DFT results

r2SCAN + spin-orbit coupling predicts that conduction electrons in Sr3Nb2O8 [No. 166] has a highest power factor normalised by the relaxation time at room temperature with a Seebeck coefficient of magnitude no less than 100 microvolts per K of 2.8 ×10¹⁰ W/(m K² s), a highest power factor normalised by the relaxation time at 600 K with a Seebeck coefficient of magnitude no less than 100 microvolts per K of 7.7 ×10¹⁰ W/(m K² s) and a highest power factor normalised by the relaxation time at 900 K with a Seebeck coefficient of magnitude no less than 100 microvolts per K of 18 ×10¹⁰ W/(m K² s).